Fe2Pt3 (I4/mmm), on the lattice of Fe2Ni3
functional: WC
density of states within about 0.2 eV of the Fermi level: 1.082 states/eV per atom
largest spin moment on one atom: 2.164 μB

Zr2InC MAX phase (P63/mmc), -3% uniaxial strain along [0001]
functional: LDA
density of states within about 0.2 eV of the Fermi level: 0.313 states/eV per atom

B2FeNi (Pmn21), +1% biaxial strain in the (001) plane
functional: PBEsol
remark: doubtful
density of states within about 0.2 eV of the Fermi level: 0.299 states/eV per atom

BiS3Sb (Immm)
functional: PBEsol
density of states within about 0.2 eV of the Fermi level: 0.331 states/eV per atom

NiCu2Al (F-43m)
functional: revPBE
density of states within about 0.2 eV of the Fermi level: 0.422 states/eV per atom
mean Fermi velocity: 7.828 10⁵ m/s

Sn2SeTe (P4/mmm), on the lattice of Ge2SeTe
functional: LDA
density of states within about 0.2 eV of the Fermi level: 0.095 states/eV per atom

CoFeO4, freestanding sheet, +1% biaxial strain in its plane
functional: PBE+U
density of states within about 0.2 eV of the Fermi level: 0.366 states/eV per atom
spin polarisation near the Fermi level: 90.52 %
largest spin moment on one atom: 3.703 μB

HfMoN2 (P-6m2), on the lattice of HfZrN2
functional: revPBE
remark: doubtful: the average over energy may be far from the value at the Fermi level itself, and can even change the other way
density of states within about 0.2 eV of the Fermi level: 0.735 states/eV per atom